First-principles data

The reaction F* + H* → HF(g) (recombinative desorption) at the two atoms of one dimer (Ge-F and Ge-H) on otherwise hydrogen-covered silicon (001)-(2×1) surface (lateral cell area of 2.36 nm²) was studied in RPBE//r2SCAN+rVV10 (remark: not checked against measurements), where its overall reaction energy, products separated equals 1.32 eV, its ΔE_r to the adsorbed product state, prior to desorption equals 1.25 eV and its desorption energy of the volatile product equals 0.07 eV.

the Al(C2H5)Br2* → AlBr2* + C2H5* reaction on aluminum-terminated γ-TiAl(110) was studied in r2SCAN+rVV10//rev-vdW-DF2 (remark: this method puts whole depositions too far uphill; the slab's lower magnetic state isn't used), where its ΔE_rxn (species adsorbed separately) equals 0.26 eV.

Within r2SCAN+rVV10//rev-vdW-DF2, the conversion of adsorbed Mo(NH3)F4 to adsorbed Mo(NH2)(HF)F3 on Mo/N-terminated β-Mo2N(001) (remark: this method puts whole depositions too far uphill; may include the slab's own magnetism) is found to have a ΔE_rxn (species adsorbed separately) of 0.91 eV.

the reaction cyclo[CCCHCHCHCH]* → CCHCHCHCHC* on Ru/Si-terminated CsCl-type RuSi(110) was studied in r2SCAN+rVV10//rev-vdW-DF2 (remark: not checked against measurements), where its ΔE_rxn (species adsorbed separately) equals 0.49 eV.

the loss of one H atom from adsorbed MoH(CO)3 to the Mo(110) surface, leaving Mo(CO)3* and H* was studied in r2SCAN+rVV10//rev-vdW-DF2 (remark: this method puts whole depositions too far uphill), where its ΔE_rxn (species adsorbed separately) equals -0.54 eV.

the Langmuir–Hinshelwood step cyclo[C(CH2)CHCHCHCH](a) + O(a) → cyclo[C(CH)CHCHCHCH](a) + OH(a) over Ru(0001) was studied in r2SCAN+rVV10//rev-vdW-DF2 (remark: not checked against measurements), where its ΔE_rxn (species adsorbed separately) equals 0.90 eV.

the reaction cyclo[CH(SiCl3)CHCHCHCH]* → (Cp)* + SiCl3* on Si-terminated PtSi(011) (axes b < a < c) was studied in RPBE//rev-vdW-DF2 (remark: not checked against measurements), where its ΔE_rxn (species adsorbed separately) equals 0.05 eV.

the reaction dmap* + CH3OH* → Hdmap* + CH3O* on Ni(111) (Hdmap: 1-dimethylamino-2-propanol, dmap: 1-dimethylamino-2-propoxide) was studied in rev-vdW-DF2 (remark: not checked against measurements), where its ΔE_rxn (species adsorbed separately) equals 0.25 eV.

Within r2SCAN on r2SCAN+rVV10 geometries, the reaction Si-O + HF → Si-F + H-O of one molecule with one Si-O bond in amorphous organosilicate dielectric (SiCOH) averaging 0.67 methyl groups per silicon atom (simulated as Si27C18O45H54) (for one representative 1.61 Å Si–O bond, attacked Si coordinated by 4 O, leaving O by 2 Si, Si–O–Si angle 145°) (remark: the same calculation in r2SCAN+rVV10 missed its lab check on reaction energies; the glass is a bond-switching model) is found to have an energy of reaction from the separated gas molecule and glass, negative when energetically favored of -0.29 eV.

Within optB88-vdW//r2SCAN+rVV10, the reaction [C3H4F3S]* + MoO2Cl2 → Cl* + [C3H4F3S]MoO2Cl at a full inhibitor layer of CF3C2H4SH (bound by CF3C2H4SH + OH* → C3H4SF3* + H2O; 2.7 per nm²), less one molecule per cell, on amorphous Al2O3 with 7.2×10¹⁴ OH/cm² (slab cell with a surface area of 1.11 nm²) (remark: not checked against measurements; one patch of a glass that a learned potential made; other bonds change too; the slab has a lower form) is found to have an overall reaction energy, separated reactants to separated products of 0.04 eV.

Within rev-vdW-DF2, the loss of one H atom from adsorbed BHCl2 to the Rh(111) surface, leaving BCl2* and H* (remark: not checked against measurements) is found to have a ΔE_rxn (species adsorbed separately) of -0.24 eV.

Within r2SCAN+rVV10//rev-vdW-DF2, the reaction Ta((CH3)3CN)(NH)* → Ta((CH3)3CN)* + NH* on N-terminated ε-TaN(10-11) (remark: this method puts whole depositions too far uphill) is found to have a ΔE_rxn (species adsorbed separately) of 0.22 eV.